Calculated properties

Hf3RuZn2 (P4/mmm) | PBEsol | formation energy -0.39 eV per atom
RbCoBiCl6 (P312) | HSE06 | formation energy -1.39 eV per atom
Pd4TeSe3I8 (Cm) | rev-vdW-DF2 | formation energy -0.41 eV per atom
SbAt3 (R-3) | PET-MAD-S 1.6+D3(BJ) (machine-learned potential) | formation energy -0.40 eV per atom